First-principles data

compound; space group; case; method; remark; result
Cd2Zn3S2Se3; Imm2; +1% biaxial strain in the (001) plane; HSE06; -; calculated band gap 2.03 eV
RbBa2TaO5; Immm; -; PBEsol; -; mean atomic volume 17.4 A^3/atom
Sc2GeN; P63/mmc; -; r2SCAN; -; DOS within ~0.2 eV of EF 0.277 states/eV per atom
Cd2SnSiAsSb3; P1; -; PBEsol+D3(BJ); doubtful: it includes the strain energy of another functional's geometry; ΔEf 0.10 eV atom⁻¹
Pb2TeCl2; P-3m1; -; WC; -; ΔEf -0.81 eV atom⁻¹
SrCa3Te2S2; Cmmm; -0.75% biaxial strain in the (001) plane; PBEsol; -; static relative permittivity 27.7
MgBeSi2P4; I-4; -; LDA; -; ΔEf -0.36 eV atom⁻¹
LaYTa2O8; P2; -; HSE06; -; calculated band gap 5.65 eV
In3GaP2Sb2; R3m; -; SG4; -; mean atomic volume 28.2 A^3/atom
TiPtAl; P6_3/mmc; +2.4% uniaxial strain along [11-20], other dimensions held; r²SCAN-L; -; DOS within ~0.2 eV of EF 0.678 states/eV per atom
BaLiIn3; I-4m2; on the lattice of BaZnIn3; PBEsol; -; "mean nearest-neighbour (NN) spacing 2.996 Å; mean distance between the lithium site and the 4 closest atoms 2.852 Å"
HfZr3Pd2; P4mm; -; vdW-DF-cx; -; mean atomic volume 19.3 A^3/atom
In3Ga2As2Bi3; R3m; -; GAM; without LO-TO splitting; top zone-centre optical mode 196 cm⁻¹
MgPt6Al; P4/mmm; -; MACE-MPA-0 (machine-learned potential); -; "C44 103.9 GPa; ν_VRH 0.333; longitudinal acoustic velocity (polycrystalline average) 4.202 km s⁻¹; shear sound speed (polycrystalline) 2.104 km s⁻¹; elastic Debye temperature θD 283.1 K"
ScCo3C; Pm-3m; -; PBEsol; without LO-TO splitting; top zone-centre optical mode 614 cm⁻¹
TiTaWAl; F-43m; -; PET-OMAD-S (machine-learned potential); -; ΔEf -0.16 eV atom⁻¹